TASK gives V5W3Pd4 (space group I4mm) (I4mm chemical order, 33% hetero-pairs) an average DOS within approximately ±0.4 eV of the Fermi level of 0.719 states/eV per atom.
DFT-PBEsol gives Fe7Co5MnNi (space group P4mm) (remark: doubtful) an average DOS within approximately ±0.4 eV of the Fermi level of 1.053 states/eV per atom and a degree of spin polarisation around EF of -42.48 %.